{"formula": "InAlN2", "sg": "R-3m", "case": "-0.5% biaxial strain in the (0001) plane", "xc": "optB88-vdW", "energy relative to the unstrained cell [meV/atom]": 0.790, "mean in-plane stress, positive in tension [GPa]": -2.365}
{"formula": "Ti₃Sr₂BaO₉", "sg": "Cmmm, #65", "case": "(001) biaxial strain, ε = +1%", "xc": "MACE-MPA-0 (machine-learned potential)", "energy relative to the unstrained cell [meV/atom]": 2.533, "mean in-plane stress, positive in tension [GPa]": 3.173}
{"formula": "NiMnP", "sg": "P6̄2m, #189", "case": "(0001) biaxial strain, ε = +1.5%", "xc": "SevenNet-l3i5 (machine-learned potential)", "energy relative to the unstrained cell [meV/atom]": 3.816, "mean in-plane stress, positive in tension [GPa]": 3.381}
{"formula": "Ti7NiSi8", "sg": "Pm", "case": "-2.25% biaxial strain in the (001) plane", "xc": "PET-OMat-S (machine-learned potential)", "energy relative to the unstrained cell [meV/atom]": 13.31, "mean in-plane stress, positive in tension [GPa]": -6.608}